r2SCAN meta-GGA predicts that Gd4Co3Ga16 [P4/mmm] has an incompressibility of 95 GPa.

r2SCAN meta-GGA gives Mn3CoSi4 [R3] an incompressibility of 186 GPa.

r2SCAN meta-GGA gives monoclinic In8Ag8NTe15 [C2] an incompressibility of 42 GPa.

DFT (PBEsol) predicts that tetragonal Mg2GeN2 [P4_2/mbc] has an incompressibility of 109 GPa.

r2SCAN meta-GGA gives Ti2Co3Sn [P-3m1] an incompressibility of 168 GPa.

r2SCAN meta-GGA gives W2C [P-31m] an incompressibility of 354 GPa.

r2SCAN meta-GGA predicts that EuInN [Cmcm] has an incompressibility of 76 GPa.

r2SCAN meta-GGA gives orthorhombic TcTi3 [Immm] an incompressibility of 148 GPa.

r2SCAN meta-GGA gives hexagonal Al3Mn [P-6m2] an incompressibility of 94 GPa.

r2SCAN meta-GGA gives cubic bismuth zirconate (Bi2Zr2O7) [Fd-3m] an incompressibility of 166 GPa.

r2SCAN meta-GGA predicts that tetragonal CuPd3Zr2 [P4mm] has an incompressibility of 158 GPa.

r2SCAN meta-GGA gives GeSe2 [Fdd2] an incompressibility of 14 GPa.

r2SCAN+rVV10 gives rhombohedral Sb2Te2S [R-3m] an incompressibility of 32 GPa.

r2SCAN meta-GGA predicts that monoclinic ReSr2N3 [C2/c] has an incompressibility of 108 GPa.

r2SCAN meta-GGA gives hexagonal Zr2Hf [P6/mmm] an incompressibility of 104 GPa.

DFT (PBEsol) predicts that tetragonal Ti2Ba3O6 [I4/mmm] has an incompressibility of 108 GPa.